Within HSE06 on r²SCAN geometries, an O atom (bonded to 1 In, 1 Ga and 1 Zn; 3.79 Å from the defect) at an O vacancy (charge 0; the missing O was bonded to 2 In, 1 Ga and 1 Zn; nearest metals Zn at 1.8 Å, In at 1.9 Å, In at 2.7 Å, Ga at 3.3 Å and Ga at 3.5 Å) in InGaZnO₄ quenched into the amorphous state at 270 K ps⁻¹ (remark: such values missed their lab check; a learned potential made the glass; includes a lasting rearrangement of the glass) is found to have an electric quadrupole coupling constant C_Q of the O-17 nucleus of 3.63 MHz.